O DB with three Hf back bonds near the amorphous HfO2/monolayer WS2 interface, at a depth of 1.9 Å in amorphous HfO2 from interface 1 by HSE06+D3(BJ) (remark: one site in one model; shallow levels aren't counted) => stable charge state across the band gap of monolayer WS2 -1 e